First-principles data

crystal  system  functional  remark  result
bare Cu(111)  reaction [C7H8N]* + HfCl4 → Cl* + [C7H8N]HfCl3 at a full inhibitor layer of p-toluidine (bound by toluidine → C7H8N* + ½ H2; 4.0 per nm²), 1.48 nm² cell, gas at 10 Pa  transition-state theory on optB88-vdW//r²SCAN+rVV10  not checked against measurements; from a constrained structure, not a true saddle; the separated products may be too high; the top may be a constrained point on the way into the layer; with estimated vibrations  log10 of the net rate per site in s⁻¹ at 150 °C, for this reaction in the absence of competing ones -2.4; log10 of the net rate per site in s⁻¹ at 250 °C, for this reaction in the absence of competing ones -2.1; log10 of the net rate per site in s⁻¹ at 350 °C, for this reaction in the absence of competing ones -1.8
pristine Ru(0001)  reaction Ru(tmm)(CO)3 → C7H5O3Ru* + H* (by C-H scission; Ru(tmm)(CO)3 = tricarbonyl(trimethylenemethane)ruthenium) at a full inhibitor layer of butanoic acid (bound by nPrCOOH → C4H7O2* + ½ H2; 6.3 per nm²), less one molecule per cell,, 1.57 nm² surface unit cell, gas-phase pressure of 10 Pa  transition-state theory on optB88-vdW//r²SCAN+rVV10  not checked against measurements; from a constrained structure, not a true saddle; the inhibitors move aside, over an unknown barrier; the top may be a constrained point on the way into the layer; with estimated vibrations  Arrhenius activation energy at 250 °C, relative to the adsorbed state 2.01 eV; log10 of the rate constant from the adsorbed state in s⁻¹ at 250 °C -7.3; log10 of the rate constant of the reverse reaction in s⁻¹ at 250 °C 5.9; log10 γ (γ = reaction probability per collision) at 250 °C -21.4
pristine W(110)  reaction MoO2Br2 → MoO2Br* + Br*, lateral cell area: 1.13 nm²  optB88-vdW//r²SCAN+rVV10  r2SCAN+rVV10 missed its lab check on barriers; a higher saddle may lie on the way; a lower, reacted state exists; the saddle may be that of another motion  ΔE‡ (from the adsorbed state) -0.03 eV
amorphous SiO2 with 4.1 OH per nm²  tris(tert-butoxy)(hydroxy)silane adsorbed on a full inhibitor layer of (dimethylamino)trimethylsilane (bound by SiMe3(NMe2) + H* → SiC3H9* + C2H7N; 2.8 per nm²), 1.45 nm² cell  transition-state theory on rev-vdW-DF2//r²SCAN+rVV10  not checked against measurements; one patch of a glass that a learned potential made; the slab has a lower form; with estimated vibrations  log10(k_des/s⁻¹) for molecular desorption at 150 °C 12.9